First-principles data

| formula | space group | method | result |
|---|---|---|---|
| Cu4SnP10 | R3m | r²SCAN | calculated band gap 0.59 eV |
| MgHgIn | Imm2 | r²SCAN | magnetic moment 0.00 μB per atom |
| Li2LuON | P3m1 | r²SCAN | volume 10.5 Å³ per atom |
| ScOI | C2/m | r²SCAN | electronic permittivity 4.69 |